| Compound | Space group | System | Theory | Remark | Maximum zone-center phonon frequency (no LO-TO splitting) [cm-1] |
|---|---|---|---|---|---|
| Hg2MgSe5Sn2 | R3m, No. 160 | - | DFT-PBEsol | without LO-TO splitting | 224 |
| B2 ruthenium monoaluminide | Pm-3m, No. 221 | -0.75% biaxial strain in the (110) plane | DFT (LDA) | without LO-TO splitting | 343 |
| SrRhGa3 | I4mm | - | DFT-HSE06 | without LO-TO splitting | 218 |
| niobium hemicarbide (Nb2C) | P-3m1, No. 164 | -2.4% uniaxial strain along [0001] | CHGNet 0.3.0 (machine-learned potential) | without LO-TO splitting | 322 |
| SrHfO3 | Cmcm | -2% biaxial strain in the (001) plane | DFT-r2SCAN | without LO-TO splitting | 845 |
| Ba3SSe2 | Immm, No. 71 | - | DFT-PBEsol | without LO-TO splitting | 178 |
| F5GeSb | C2/c, No. 15 | - | DFT-r2SCAN | without LO-TO splitting | 486 |
| CuAl2-type NiTa2 | - | +3% biaxial strain in the (001) plane | AM05 | without LO-TO splitting | 390 |